Computed values

formula	space group	system	theory	mean nearest-neighbour distance [Å]	smallest first-neighbour distance of cobalt [Å]	first-shell Co bond distance (max.) [Å]
CoB (cobalt boride)	Pnma, no. 62	+3% shear strain between [100] and [010]	DFT-r2SCAN	1.948	2.065	2.162